Within LAK ΔSCF on r2SCAN geometries, a Zn atom (with a share of the trapped electrons; neighbours O at 2.08, 2.08, 2.08 and 2.30 Å; nearest metal Zn at 2.53 Å; 1.79 Å from the defect) at an O vacancy with one H 3.5 Å away (charge -1; as H on metal; the missing O was bonded to 3 In and 1 Zn; the metals nearest to the vacant site are Zn at 1.5 Å, Zn at 1.7 Å, Zn at 1.8 Å, Zn at 2.4 Å and Zn at 3.2 Å) in amorphous InGaZnO4 (remark: not checked against measurements; a learned potential made the glass; metals trap two of the electrons, and in HSE06 such forms are almost never as stable as charge +1; includes a lasting rearrangement of the glass; without the cell's charged background, about 0.2 eV higher per unit of positive charge) is found to have an EB(Zn 2p) − ⟨EB(Zn 2p, defect-free film)⟩ of -0.05 eV.

The nearest metal to an H on metal at an O vacancy holding two H (charge 0) in amorphous In-Ga-Zn-O (In:Ga:Zn = 1:3:2) was studied in LAK ΔSCF on r2SCAN geometries (remark: not checked against measurements; a learned potential made the glass), where its Zn 2p ⟨ΔEb⟩ over 4 Zn sites (zero at the mean Zn binding energy of the film without defects) equals 0.23 eV, its Zn 2p XPS binding-energy shift from the element's average in the defect-free film (lowest of 4 sites occupied by Zn) equals -0.12 eV, its Zn 2p chemical shift with respect to the average Zn 2p binding energy in the defect-free film, highest of 4 sites where that atom is zinc equals 0.68 eV and its 1-sigma scatter of the Zn 2p core-electron binding energy shift (ΔCEBE) across 4 sites where the atom concerned is zinc equals 0.33 eV.

The metal atom (of those within 4 Å) whose 1s level changes most at interstitial H (charge +1) in amorphous In-Ga-Zn-O (In:Ga:Zn = 5:1:6) was studied in HSE06 ΔSCF on r2SCAN geometries (remark: not checked against measurements; a learned potential made the glass; without the cell's charged background, about 0.2 eV higher per unit of positive charge; some sites aren't minima in HSE06; some sites include a lasting rearrangement of the glass), where its Zn 2p ⟨ΔEb⟩ over 17 Zn sites (zero at the mean Zn binding energy of the film without defects) equals 0.14 eV, its Zn 2p XPS binding-energy shift from the element's average in the defect-free film (lowest of 17 sites occupied by Zn) equals -0.58 eV and its Zn 2p chemical shift with respect to the average Zn 2p binding energy in the defect-free film, highest of 17 sites where that atom is zinc equals 0.66 eV.

Within r2SCAN ΔSCF, S on Zn's site in zinc-blende ZnS (F-43m) (charge 0, atom: Zn with 4 S at 2.25 to 2.37 Å, 4.5 Å from the defect) (remark: such values missed their lab check, which had only other elements) is found to have a Zn 2p core-electron binding energy shift (ΔCEBE) relative to the pristine lattice of -0.31 eV, an initial-state contribution to the Zn 2p core-level shift relative to the perfect crystal of -0.30 eV and a screening contribution to the Zn 2p binding-energy shift with respect to the pristine crystal of -0.01 eV.